Calculated properties

r2SCANh run on rock-salt HfN in Fm-3m finished: density = 13.85 g/cm3, ΔE vs. competing phases = 53 meV atom⁻¹; vs lab value: density 13.84 g/cm³ (cubic, theoretical)
r2SCAN+rVV10 run on orthorhombic Er2TeSe2 in Immm finished: density = 6.74 g/cm3, ΔE vs. competing phases = 17 meV atom⁻¹
r2SCAN+rVV10 run on tetragonal CaPtGa3 in I4mm finished: density = 7.75 g/cm3, ΔE vs. competing phases = 29 meV atom⁻¹, cohesive energy = 4.20 eV atom⁻¹, N(EF) = 0.36 per eV per atom
r2SCAN run on fcc Pd, non-spin-polarized finished: density = 11.84 g/cm3, cohesive energy = 4.09 eV atom⁻¹, N(EF) = 2.314 per eV per atom; vs lab value: Pd (Fm-3m): cohesive energy 90.4 kcal/mol; Pd (face-centered cubic, Fm-3m): density 12.023 g/cm³ (293 K)
r2SCAN+rVV10 run on SrY2O4 in Fd-3m, no spin finished: density = 4.72 g/cm3, cohesive energy = 6.79 eV atom⁻¹; vs lab value: SrY2O4 (Pnma): density 5.28 g/cm³ (ceramic, 298 K, bulk density of sintered sample, 98.8% dense)
r2SCAN run on Ti5VC3 in C2/m finished: density = 4.72 g/cm3, ΔE vs. competing phases = 69 meV atom⁻¹, cohesive energy = 6.35 eV atom⁻¹, N(EF) = 0.51 per eV per atom
r2SCAN run on tetragonal SrLa4ON4 in I4/mmm finished: density = 6.45 g/cm3, ΔE vs. competing phases = 16 meV atom⁻¹, cohesive energy = 5.76 eV atom⁻¹
r2SCAN+rVV10 run on PtSbTe in Pbca finished: density = 10.17 g/cm3, N(EF) = 0.459 per eV per atom